Computed values

TaMo3S5Te3 (Pm), -2.4% biaxial strain in the (001) plane by PBE+D3(BJ) -> lattice parameter a 5.596 Å, length of lattice vector b 3.137 Å, lattice parameter c 13.18 Å, theoretical density 7.263 g/cm³, average nearest-neighbor distance 2.482 Å, minimum distance from Ta to its nearest neighbors 2.389 Å
ordered Sn0.2Si0.8C (Imm2), -0.5% isotropic strain within the (001) plane by MACE-MPA-0 (machine-learned potential) -> mean atomic volume 12 Å³/atom
ThAl (Cmcm), +1.2% axial strain in the [100] direction by GGA-PBEsol (remark: without LO-TO splitting) -> highest optical phonon frequency at Γ 349 1/cm
Na2TaNbO6 (P4/m) by GGA-PBEsol -> mean atomic volume 12 Å³/atom